First-principles data

clean molybdenum (110) surface, bis(ethylbenzene)molybdenum adsorbed, 1.12 nm² cell by r2SCAN+rVV10 (remark: crowded by its periodic images; the adsorbed molecule has a nearly broken bond) → shortest Mo(molecule)–Mo(surface) distance 2.65 angstrom, closest approach of the molecule's C to any surface Mo atom 2.14 angstrom, closest approach of the molecule's H to any surface Mo atom 1.89 angstrom, maximum relative elongation of the molecule's Mo–C bonds on adsorption 86 %, net Bader charge on the adsorbed molecule -1.79 e